Simulation summary

| Compound | Space group | System | Functional | Remark | Specific surface energy [J m-2] |
|---|---|---|---|---|---|
| cubic ZnAu(0 0 1) surface | P213, #198 | film thickness 5.0 Å | PBEsol | - | 0.91 |
| tetragonal Ir2TaTi(1 1 0) surface | P4/mmm, #123 | film thickness 8.2 Å | LDA | doubtful: it includes the strain energy of another functional's geometry | 2.95 |